Simulation summary

| formula | space group | system | functional | result |
|---|---|---|---|---|
| Cd4LaY | F-43m | on the lattice of Mg4LaY | GGA-PBEsol | density of states within about 0.2 eV of the Fermi energy 0.940 states/eV per atom; Drude ħω_p (rms average over x, y and z) 3.450 eV; direction-averaged ρλ 17.12 10⁻¹⁶ Ω m² |
| CaSc2Pt3 | P4/mmm | - | optB88-vdW | density of states within about 0.2 eV of the Fermi energy 0.551 states/eV per atom |
| TiWN | Imma | - | BEEF-vdW | density of states within about 0.2 eV of the Fermi energy 0.526 states/eV per atom |
| TiZn2Si | P4/mmm | +2% biaxial strain in the (001) plane, other dimensions held | HSEsol | density of states within about 0.2 eV of the Fermi energy 0.206 states/eV per atom; average electron speed at the Fermi level 8.614 10⁵ m/s; total energy per atom referenced to zero strain 11.48 meV per atom; average in-plane stress (tensile positive) 6.264 GPa |